Computed values

* amorphous InGaZnO4 (cooled at 3 K/ps), O atom (bonded to 1 Ga and 2 Zn at 1.84 to 1.91 Å), defect-free, quenched sample 4: HSE06 on r2SCAN geometries (remark: such values missed their lab check; a learned potential made the glass) quadrupole coupling C_Q of ¹⁷O 5.98 MHz
* amorphous In-Zn oxide (In:Zn = 1:5), O atom (bonded to 1 In and 3 Zn; 3.09 Å from the defect) at an O vacancy holding one H (charge +1; as H on metal; the missing O was bonded to 4 Zn; nearest metals Zn at 1.8 Å, Zn at 1.8 Å, Zn at 2.4 Å, Zn at 2.9 Å and Zn at 3.1 Å): HSE06 on r2SCAN geometries (remark: such values missed their lab check; a learned potential made the glass) quadrupole coupling C_Q of ¹⁷O -2.57 MHz